We ran LDA on Cl substituting for C (next to 6 Ti) in NbTi3C4 (R-3m) (1 in 16) and found that its D(E) averaged from about 0.4 eV below to about 0.4 eV above E_F is 0.310 states/eV per atom. We ran GFN1-xTB (tight binding) on monoclinic ordered Si0.125Ge0.875 (No. 8) and found that its D(E) averaged from about 0.4 eV below to about 0.4 eV above E_F is 0.088 states/eV per atom. When tetragonal CoTa2 (No. 140) is calculated with GGA-PBEsol, the D(E) averaged from about 0.4 eV below to about 0.4 eV above E_F is 0.943 states/eV per atom. When CoAl6 (I4/mmm) is calculated with GGA-PBEsol, the D(E) averaged from about 0.4 eV below to about 0.4 eV above E_F is 0.435 states/eV per atom. When In replacing Ge (5-fold site) in tetragonal Ge3IrLa (No. 107) (1/15 substitution) is calculated with rev-vdW-DF2, the D(E) averaged from about 0.4 eV below to about 0.4 eV above E_F is 0.326 states/eV per atom. We ran GGA-PBEsol on a neutral O interstitial in V2H (I41/amd) (24-atom cell) and found that its D(E) averaged from about 0.4 eV below to about 0.4 eV above E_F is 0.600 states/eV per atom. We ran rev-vdW-DF2 on Sn2S3Te (Ima2) and found that its D(E) averaged from about 0.4 eV below to about 0.4 eV above E_F is 0.213 states/eV per atom. When tetragonal ordered Na0.5Li0.5FeAs (No. 99) is calculated with GGA-PBEsol, the D(E) averaged from about 0.4 eV below to about 0.4 eV above E_F is 0.618 states/eV per atom. When cubic C3GeSi4 (No. 215) is calculated with r²SCAN (remark: doubtful), the D(E) averaged from about 0.4 eV below to about 0.4 eV above E_F is 0.089 states/eV per atom. We ran LAK on a neutral P vacancy (next to 3 Nb and 3 Ta) in TaNb2P3 (P-6m2) (24-atom cell) and found that its D(E) averaged from about 0.4 eV below to about 0.4 eV above E_F is 0.312 states/eV per atom. We ran vdW-DF-cx on a neutral As-on-Sn antisite (next to 6 As) in Sn4As3P (Pm-3m) (32-atom cell) and found that its D(E) averaged from about 0.4 eV below to about 0.4 eV above E_F is 0.370 states/eV per atom. We ran r²SCAN on Si5Ge3Sn2 (R3m) and found that its D(E) averaged from about 0.4 eV below to about 0.4 eV above E_F is 0.041 states/eV per atom. When hexagonal N3Ta2Zr (No. 187) is calculated with GGA-PBEsol, the D(E) averaged from about 0.4 eV below to about 0.4 eV above E_F is 0.367 states/eV per atom. When Pb at a substitutional site in body-centered tetragonal In (1/27 substitution) is calculated with LDA (remark: doubtful), the D(E) averaged from about 0.4 eV below to about 0.4 eV above E_F is 0.433 states/eV per atom. When a neutral S-on-Se antisite in Cd2SSe (P4/mmm) (32-atom cell) is calculated with r²SCAN (remark: doubtful), the D(E) averaged from about 0.4 eV below to about 0.4 eV above E_F is 0.046 states/eV per atom. We ran GGA-PBE on Cu replacing Co in delafossite CoO2Pt (x_Cu = 25%) and found that its D(E) averaged from about 0.4 eV below to about 0.4 eV above E_F is 0.399 states/eV per atom, its spin polarisation in the vicinity of the Fermi level is -16.52 % and its largest single-site spin moment (m_max) is 0.644 μB. When Pb replacing Sb in hexagonal FeSb2Sc6 (No. 189) (1/6 substitution) is calculated with r²SCAN, the D(E) averaged from about 0.4 eV below to about 0.4 eV above E_F is 0.878 states/eV per atom. We ran GGA-PBEsol on Au replacing Ag (next to 12 Ag) in tetragonal Ag3Al4 (No. 139) (x_Au = 6.67%) and found that its D(E) averaged from about 0.4 eV below to about 0.4 eV above E_F is 0.304 states/eV per atom. We ran PW91 on a neutral Tl vacancy in cubic Li3Te3Tl (No. 221) (28 atoms per supercell) and found that its D(E) averaged from about 0.4 eV below to about 0.4 eV above E_F is 0.479 states/eV per atom. When cubic TlZr3 (No. 223) is calculated with rSCAN, the D(E) averaged from about 0.4 eV below to about 0.4 eV above E_F is 0.936 states/eV per atom. When tetragonal ordered Hf0.5Zr0.5N (No. 123) is calculated with rev-vdW-DF2, the D(E) averaged from about 0.4 eV below to about 0.4 eV above E_F is 0.313 states/eV per atom. We ran r2SCAN+rVV10 on rock-salt CHf (No. 225) and found that its D(E) averaged from about 0.4 eV below to about 0.4 eV above E_F is 0.120 states/eV per atom. We ran GGA-PBE on an atomically thin sheet of SbSe4V and found that its D(E) averaged from about 0.4 eV below to about 0.4 eV above E_F is 0.534 states/eV per atom, its spin polarisation in the vicinity of the Fermi level is 37.45 % and its largest single-site spin moment (m_max) is 0.876 μB. We ran GGA-PBE on O replacing N (next to 6 Ti) in trigonal Al2MoN2Ti3 (No. 156) (1/8 substitution) and found that its D(E) averaged from about 0.4 eV below to about 0.4 eV above E_F is 0.524 states/eV per atom.